DFT results

Compound; Space group; System; Method; γ_surf [J/m²]
Pb2CdSTe2 (11-20); P-3m1, No. 164; film 6.5 angstroms in thickness; DFT (r2SCAN); 0.4